{"compound": "Al2O3 on a 4H-SiC substrate", "method": "r2SCAN with hybrid band edges", "remark": "a learned potential made the glass; this method failed a lab check: barrier for electrons", "electron tunneling barrier [eV]": 0.699, "measured": "the interface of SiC with Al2O3: conduction band offset 1.7 eV (Al2O3's edge is the higher, 4H-SiC)"}
{"compound": "Fm-3m Ag(111)/R-3c AlF3(10-11) contact, coincidence cell 3", "method": "r2SCAN+rVV10 with HSE06 band edges", "remark": "this method failed a lab check: a barrier's change between two metals on one substrate", "n-type barrier height [eV]": 1.62, "p-type barrier height [eV]": 9.13}
{"compound": "Ccce AuSn4(001)/Fm-3m K2PdCl6(111) contact", "method": "r2SCAN+rVV10 with HSE06 band edges", "remark": "this method failed a lab check: a barrier's change between two metals on one substrate", "n-type barrier height [eV]": 0.470, "p-type barrier height [eV]": 1.67}
{"compound": "Fm-3m Au(100)/Fm-3m NiO(100) contact", "method": "r2SCAN+rVV10 with HSE06 band edges", "remark": "this method failed a lab check: a barrier's change between two metals on one substrate", "n-type barrier height [eV]": 2.59, "p-type barrier height [eV]": 2.04}
{"compound": "P63/mmc Mg(0001)/R-3 Zn2SiO4(11-20) contact", "method": "r2SCAN+rVV10 with HSE06 band edges", "remark": "this method failed a lab check: a barrier's change between two metals on one substrate", "n-type barrier height [eV]": 1.16, "p-type barrier height [eV]": 3.69}
{"compound": "I4/m Ti5Te4(100)/Pnma Sr3SiO(100) contact", "method": "r2SCAN+rVV10 with HSE06 band edges", "remark": "this method failed a lab check: a barrier's change between two metals on one substrate", "n-type barrier height [eV]": 0.650, "p-type barrier height [eV]": 0.0333}
{"compound": "Pd(111) on LaScO3(001) (orthorhombic perovskite structure)", "method": "r2SCAN+rVV10 with HSE06 band edges", "n-type barrier height [eV]": 3.01}
{"compound": "Im-3m Nb(110) on I4/mmm Ba3In2O6(001)", "method": "r2SCAN+rVV10 with HSE06 band edges", "remark": "this method failed a lab check: a barrier's change between two metals on one substrate", "n-type barrier height [eV]": -0.438, "p-type barrier height [eV]": 2.55}
{"compound": "CuPd(110) coating on Ga2O3(010) (β-gallia type)", "method": "r2SCAN+rVV10 with HSE06 band edges", "n-type barrier height [eV]": 1.49}
{"compound": "Fm-3m TaC(100)/P42/mnm CoF2(110) contact", "method": "r2SCAN+rVV10 with HSE06 band edges", "remark": "this method failed a lab check: a barrier's change between two metals on one substrate", "n-type barrier height [eV]": 2.21, "p-type barrier height [eV]": 2.75}
{"compound": "Pt2Si in contact with AlSb(001)", "method": "r2SCAN with HSE06 band edges", "remark": "this method failed a lab check: a barrier's change between two contacts on one III–V crystal; this method failed a lab check: a barrier's change between two nitrides or other such compounds on Si or Ge", "n-type barrier height [eV]": 1.12, "p-type barrier height [eV]": 0.451}
{"compound": "Pm-3m VTc(100)/P3121 Te(10-10) contact", "method": "r2SCAN+rVV10 with HSE06 band edges", "remark": "this method failed a lab check: a barrier's change between two metals on one substrate", "n-type barrier height [eV]": 0.424, "p-type barrier height [eV]": -0.0128}
{"compound": "WGe2 on Si(001)", "method": "r2SCAN with HSE06 band edges", "n-type barrier height [eV]": 0.526, "p-type barrier height [eV]": 0.593}
{"compound": "Ag(111) coating on orthorhombic perovskite-structured LaInO3(100)", "method": "r2SCAN+rVV10 with HSE06 band edges", "n-type barrier height [eV]": 1.39}
{"compound": "P6/mmm ZrB2(10-11) on Ia-3 Y2O3(110)", "method": "r2SCAN+rVV10 with HSE06 band edges", "remark": "this method failed a lab check: a barrier's change between two metals on one substrate", "n-type barrier height [eV]": 1.18, "p-type barrier height [eV]": 4.50}
{"compound": "I4/mmm SrGa4(101)/P63/mmc MoS2(0001) contact", "method": "r2SCAN+rVV10 with HSE06 band edges", "remark": "this method failed a lab check: a barrier's change between two metals on one substrate", "n-type barrier height [eV]": 0.363, "p-type barrier height [eV]": 1.08}